According to optB88-vdW//rev-vdW-DF2, the surface reaction CH2NCCH_ads → CHCNCH_ads + H_ads on single-crystal Ru(10-11) (remark: not checked against measurements) has a surface reaction energy ΔE, each adsorbate in its own cell of 0.18 eV.
At the RPBE//rev-vdW-DF2 level, H loss from NH2N* to give NHN* and H* on the N-terminated (10-11) facet of epsilon-TaN (remark: not checked against measurements) shows a surface reaction energy ΔE, each adsorbate in its own cell of -0.90 eV.
According to rev-vdW-DF2, the surface reaction CHCO_ads → CHC_ads + O_ads on single-crystal Ir(211) (remark: not checked against measurements) has a surface reaction energy ΔE, each adsorbate in its own cell of -0.58 eV.
According to RPBE//r2SCAN+rVV10, the reaction Si2H5* → SiH(SiH3)* + H* (decomposition of an adsorbed fragment; the group's H moves to a surface Si atom that is two bonds from its site, and its Si atom bonds to a surface Si atom that is two bonds from its site) at the two atoms of one dimer (Si-Si2H5 and Si-H) on otherwise clean Si(001)-(2×1) surface (2.36 nm² cell) (remark: not checked against measurements; a bare dimer is flat rather than buckled in some state; other bonds change too) has a reaction energy of -0.48 eV.
According to optB88-vdW//rev-vdW-DF2, Co/Si-terminated CoSi(100): SiIOC(CH3)(CHC(CH3)(O))* -> SiOC(CH3)(CHC(CH3)(O))* + I* (remark: not checked against measurements; close to its periodic image, so may depend on the cell's size) has a surface reaction energy ΔE, each adsorbate in its own cell of 0.30 eV.
At the r2SCAN+rVV10//rev-vdW-DF2 level, surface decomposition of CH3F* to CH3* + F* on the Al termination of θ-CuAl2(001) (remark: not checked against measurements) shows a surface reaction energy ΔE, each adsorbate in its own cell of -2.45 eV.
According to optB88-vdW//rev-vdW-DF2, the surface reaction POF3_ads → PF2O_ads + F_ads on single-crystal Mo(110) (remark: not checked against measurements) has a surface reaction energy ΔE, each adsorbate in its own cell of -1.51 eV.
At the rev-vdW-DF2//r2SCAN+rVV10 level, the reaction 2 P (top layer) → P2(g) + a dimer vacancy (desorption of a group V dimer) at the two atoms of one dimer (bare P and bare P) on clean Si(001)-2×1, strained by −3.0% in its plane, with its top layer of P (2.22 nm² cell) (remark: not checked against measurements; for the first to leave a perfect terrace) shows an E_rxn to fully separated products of 6.01 eV.
At the optB88-vdW//r2SCAN+rVV10 level, the reaction O-H* + RuCpEt(CO)2 → O-RuEt(CO)2* + CpH (RuCpEt(CO)2 = dicarbonyl(cyclopentadienyl)(ethyl)ruthenium) on β-Si3N4(0001) with surface group densities of 6.0 nm⁻² (OH) and 6.0 nm⁻² (NH) (1.50 nm² cell) (remark: not checked against measurements; the slab has a lower form) shows a reaction energy from the separated reactants to the adsorbed products of 0.05 eV, a reaction energy from the separated reactants to the separated products of 1.04 eV and a reaction energy for desorption of the gaseous product of 0.98 eV.
At the optB88-vdW//r2SCAN+rVV10 level, the reaction O-H* + AsH3 → O-AsH2* + H2 on amorphous Al2O3 with 7.2 OH per nm² (1.11 nm² cell) (remark: not checked against measurements; a product has no bond to the surface, and might desorb; includes a surface proton's move; one patch of a glass that a learned potential made; the slab has a lower form) shows a reaction energy from the separated reactants to the adsorbed products of 0.15 eV, a reaction energy from the separated reactants to the separated products of 0.29 eV, a reaction energy from the separated reactants to the separated products, with the surface annealed of -0.07 eV and a reaction energy for desorption of the gaseous product of 0.14 eV.
According to r2SCAN+rVV10, the reaction MoO2Cl2 → MoO2Cl2* (between the inhibitors) at a full inhibitor layer of butyltrihydroxysilane (bound by Si(nBu)(OH)3 → SiC4H11O3* + ½ H2; 5.6 per nm²), less one molecule per cell, on bare (100) face of TiN (1.78 nm² cell) (remark: not checked against measurements) has a reaction energy from the separated reactants to the adsorbed products of -1.86 eV.
At the rev-vdW-DF2//r2SCAN+rVV10 level, the reaction [C4H11O2Si]* + Mo(CO)6 → [C4H11O2Si]Mo(CO)5* + CO at a full inhibitor layer of butyltrihydroxysilane (bound by Si(nBu)(OH)3 + H* → SiC4H11O2* + H2O; 2.8 per nm²) on amorphous SiO2 with 4.1 OH per nm² (1.45 nm² cell) (remark: not checked against measurements; one patch of a glass that a learned potential made; the separated products may be too high; the slab has a lower form) shows a reaction energy from the separated reactants to the separated products of 0.50 eV.
According to optB88-vdW//rev-vdW-DF2, RhF6* + H* → RhF5* + HF* on Si-terminated RhSi(011) (MnP-type, b < a < c) (remark: this method puts whole depositions too far uphill) has a surface reaction energy ΔE, each adsorbate in its own cell of -1.07 eV.
At the HSE06-D3(BJ)//r2SCAN+rVV10 with a ωB97M-V cluster correction level, the etch step (*Ge)2(*GeH)SiH + H(g) → (*Ge)2SiH2 + *GeH• (H• breaking the Si-Ge dimer bond, from the Si side) on Si0.5Ge0.5(100)-(2×1), with one H on each dimer atom (at a site where one Si atom starts bonded to H at 1.49, Ge at 2.38, Ge at 2.39, Ge at 2.44 Å, 1.22 nm² cell) (remark: not checked against measurements; one random arrangement of the alloy) shows a ΔE from the separated reactants to the product of -1.51 eV.
According to rev-vdW-DF2, the reaction Rh(Me-amd)(CO)* → Rh(Me-amd)* + CO* on Al/Rh-terminated RhAl(110) (Me-amd: N,N'-dimethylacetamidinate) (remark: this method puts whole depositions too far uphill) has a surface reaction energy ΔE, each adsorbate in its own cell of 0.62 eV.
At the RPBE//rev-vdW-DF2 level, the reaction (Cp)* → cyclo[CCHCHCHCH]* + H* on Rh(111) (remark: not checked against measurements) shows a surface reaction energy ΔE, each adsorbate in its own cell of 0.74 eV.
According to optB88-vdW//rev-vdW-DF2, the dissociation of Al(CH3CH(CH2)CH3)I2* into AlI2* and CH3CH(CH2)CH3* on Al-terminated Al3Ta(110) (remark: this method puts whole depositions too far uphill) has a surface reaction energy ΔE, each adsorbate in its own cell of 0.47 eV.
According to RPBE//rev-vdW-DF2, the surface reaction HN(CH3)2_ads → N(CH3)2_ads + H_ads on NiAl(110), Al/Ni termination (remark: not checked against measurements) has a surface reaction energy ΔE, each adsorbate in its own cell of 0.64 eV.
At the RPBE//rev-vdW-DF2 level, the elementary step SiBr2I* + * → SiBr2* + I* on NbSi2(10-12) with Si termination (remark: not checked against measurements) shows a surface reaction energy ΔE, each adsorbate in its own cell of -0.38 eV.
According to rev-vdW-DF2, the reaction SiHF2* → SiF2* + H* on Ni/Si-terminated NiSi(010) (axes b < a < c) (remark: not checked against measurements) has a surface reaction energy ΔE, each adsorbate in its own cell of -0.39 eV.
According to RPBE//rev-vdW-DF2, the reaction C6H6* → cyclo[CCHCHCHCHCH]* + H* on Mo/N-terminated β-Mo2N(001) (remark: not checked against measurements) has a surface reaction energy ΔE, each adsorbate in its own cell of 0.52 eV.
At the ωB97M-V//r2SCAN+rVV10 level, the ligand transfer F* + AlCl(CH3)2 → CH3* + AlFCl(CH3), which hands CH3 to a top Sc atom (originally bonded to 5 F) on fivefold site of ScF3(100) (1.62 nm² cell) (remark: not checked against measurements; the product has a lower form) shows a reaction energy from the separated reactants to the separated products of 1.28 eV and a desorption energy of the gaseous reaction product of 3.11 eV.
According to optB88-vdW//rev-vdW-DF2, the reaction Hhfac* → hfac* + H* on Cu(111) (Hhfac: hexafluoroacetylacetone (enol), hfac: hexafluoroacetylacetonate) (remark: not checked against measurements) has a surface reaction energy ΔE, each adsorbate in its own cell of -0.10 eV.
According to r2SCAN+rVV10//rev-vdW-DF2, the reaction CH2CHCHCH2* → CH2CHCHCH* + H* on Si-terminated tetragonal MoSi2(112) (remark: not checked against measurements) has a surface reaction energy ΔE, each adsorbate in its own cell of 0.19 eV.